Computed values

crystal; case; theory; remark; C 1s binding energy (referenced to the vacuum level of the adsorbate-free surface, calibrated to one measured line) [eV]
(101)-oriented α-cristobalite SiO₂ with a single-silanol surface concentration of 4.9 × 10¹⁴ cm⁻²; "C atom (in C6H14NSi; bonded to 2 H, N and C; one of 2 alike) of the adsorbed product of the step O-H* + SiMe3(NC4H8) → O-SiMe2(NC4H8)* + CH4, coverage 0.61 per nm²"; PBEsol ΔSCF on r2SCAN+rVV10 geometries; "its lab check passed, but had no case like this; the product may have lower forms"; 291.09